Si2GeO6 [C222]; rigid-ion Morse (force field) (remark: doubtful: the cell and its end members may not have kept one structure); energy of mixing from SiO2 and GeO2 in the P6222 structure: 7.223 meV/atom